[r2SCAN+rVV10] polar o-phase (Pca21) Hf0.5Zr0.5O2 (111) layer between two grounded Pt (111) contacts, 6 cation planes thick, ordered alloy, fcc Pt strained to fit the film, abrupt single-domain model, polarization counted from cubic fluorite, with 1/2 O removed and 1/2 N added for each outermost cation at its top interface, polarized toward the top interface (remark: not checked against measurements; an electrode reconstructed): out-of-plane polarization ratio P_mid-film/P_bulk = 94 %
[r2SCAN+rVV10] orthorhombic (Pca2_1) Hf0.5Zr0.5O2(001) ferroelectric capacitor with Ti-terminated TiN(111) electrodes at zero bias, 8 cation planes thick, ordered alloy, rock-salt TiN strained to fit the film, single domain, polarization counted from cubic fluorite, with Al in place of all the outermost cations and 1/2 O removed for each outermost cation at its top interface, polarized away from the top interface (remark: not checked against measurements; the film became distorted at an interface): out-of-plane polarization ratio P_mid-film/P_bulk = 78 %
[r2SCAN+rVV10] a shorted capacitor of wurtzite Al0.86Sc0.14N (0001) between Co(0001) electrodes, 8 cation planes thick, ordered alloy with zigzag chains of the rarer cation, hcp Co strained to fit the film, abrupt single-domain model (remark: not checked against measurements; an electrode reconstructed): out-of-plane polarization ratio P_mid-film/P_bulk = 100 %
[r2SCAN+rVV10] tetragonal P4mm PbZr0.5Ti0.5O3(001) ferroelectric capacitor with Au(001) electrodes under short-circuit boundary conditions, 17 cation planes thick, ending in PbO, ordered alloy, fcc Au strained to fit the film, abrupt single-domain model (remark: not checked against measurements): out-of-plane polarization ratio P_mid-film/P_bulk = 89 %
[r2SCAN+rVV10] tetragonal P4mm PbZr0.5Ti0.5O3(001) ferroelectric capacitor with Ag(001) electrodes under short-circuit boundary conditions, 16 cation planes thick, ending in (Zr,Ti)O2 below and PbO above, ordered alloy, fcc Ag strained to fit the film, single domain, polarized away from the top interface (remark: not checked against measurements; an interface reacted): out-of-plane polarization ratio P_mid-film/P_bulk = 89 %
[r2SCAN+rVV10] a shorted capacitor of tetragonal (P4mm) PbZr0.5Ti0.5O3 (001) between Ir(001) electrodes, 16 cation planes thick, ending in (Zr,Ti)O2 below and PbO above, ordered alloy, fcc Ir strained to fit the film, abrupt single-domain model, polarized away from the top interface (remark: not checked against measurements; a band edge is near the Fermi level in r2SCAN+rVV10, so carriers may spill into the film): out-of-plane polarization ratio P_mid-film/P_bulk = 88 %
[r2SCAN+rVV10] wurtzite-phase Al0.86Sc0.14N (0001) layer between two grounded Ta-terminated TaN (111) contacts, 8-cation-plane alloy slab with ordered zigzag chains of the minor cation, TaN in the NaCl structure epitaxially strained to the slab, atomically abrupt contacts, no domain walls (remark: not checked against measurements; an electrode reconstructed): out-of-plane polarization ratio P_mid-film/P_bulk = 100 %
[r2SCAN+rVV10] wurtzite-phase Al0.86Sc0.14N (0001) layer between two grounded N-terminated WN (0001) contacts, 8-cation-layer monodomain film, minority cations ordered in zigzag chains, sharp interfaces, NiAs-structure WN electrodes strained to the film lattice (remark: not checked against measurements; an electrode reconstructed): out-of-plane polarization ratio P_mid-film/P_bulk = 101 %
[r2SCAN+rVV10] a shorted capacitor of tetragonal (P4mm) PbTiO3 (001) between Cu(001) electrodes, 17 cation planes thick, ending in TiO2, fcc Cu strained to fit the film, abrupt single-domain model (remark: not checked against measurements; the electrode is strained by up to 8.7%; carriers spilled into the film in r2SCAN+rVV10, so barriers and fields reflect a pinned band edge, not the interface): out-of-plane polarization ratio P_mid-film/P_bulk = 74 %
[r2SCAN+rVV10] orthorhombic (Pca2_1) HfO2(001) ferroelectric capacitor with Ti-terminated TiN(111) electrodes at zero bias, 8 cation planes thick, rock-salt TiN strained to fit the film, abrupt single-domain model, polarization counted from cubic fluorite, with 1 O removed for each outermost cation at its top interface, polarized away from the top interface (remark: not checked against measurements): out-of-plane polarization ratio P_mid-film/P_bulk = 97 %